Simulation summary

We ran r²SCAN+D4 on I1 Nb1 O2 in Pnma, no. 62 and found that its highest directional κ_L at 300 K (r2SCAN+vdW) is 11.6 W/m·K and its Γ_4ph/Γ_total of heat-carrying phonons at 300 K (r2SCAN, BTE) is 7 %.